formula & symmetry & system & functional & remark & surface energy [J/m2] \\
\hline
orthorhombic GaRhNb2 (110) surface & No. 47 & 4.6 Å thin film & GGA-PBE & doubtful: it includes the strain energy of another functional's geometry & 1.6 \\
trigonal ZnSiN2 (11-20) surface & No. 156 & 7.6 Å thin film & GGA-PBE & doubtful: it includes the strain energy of another functional's geometry & 0.9 \\
D019 InTi3 (0001) surface & No. 194 & 4.7 Å thin film & PET-OMAD-S (machine-learned potential) & - & 1.6 \\
rhombohedral AlGaPSb (11-20) surface & No. 160 & 4.1 Å thin film & SevenNet-0 (machine-learned potential) & - & 0.4 \\
rhombohedral InZnScO4 (11-20) surface & No. 160 & 8.6 Å thin film & GGA-PBE & - & 1.0 \\
monoclinic Sn3Ge3SeS2Te3 (010) surface & No. 8 & 18.6 Å thin film & GGA-PBE & doubtful: it includes the strain energy of another functional's geometry & 0.2 \\
YFeNiSi2 & I-4m2 & (100) surface, 3.8 Å film & RPBE & doubtful: it includes the strain energy of another functional's geometry & 2.0 \\
orthorhombic Ga3AsSb2 (010) surface & No. 44 & 19.3 Å thin film & GGA-PBE & - & 0.5 \\
rhombohedral AlInPSb (11-20) surface & No. 160 & 6.4 Å thin film & PET-MAD-S 1.6 (machine-learned potential) & - & 0.7 \\
cubic GaSb (110) surface & - & 17.3 Å thin film & PET-OMat-S+D3(BJ) (machine-learned potential) & - & 0.7 \\
2H-CuGaO2 (10-10) surface & No. 194 & 5.2 Å thin film & GGA-PBE & - & 0.6 \\
rhombohedral NiGe (11-20) surface & No. 166 & 8.4 Å thin film & SevenNet-0 (machine-learned potential) & - & 0.7 \\
SnGeN2 & Ima2 & (010) surface, 7.7 Å film & GGA-PBEsol & - & 1.2 \\
tetragonal Cu3Ni2 (110) surface & No. 139 & 3.5 Å thin film & MEAM (force field) & - & 1.5 \\
CaEu & P-6m2 & (11-20) surface, 5.8 Å film & MACE-MPA-0 (machine-learned potential) & - & 0.4 \\
orthorhombic ReThB4 (010) surface & No. 65 & 4.8 Å thin film & GGA-PBEsol & - & 2.7 \\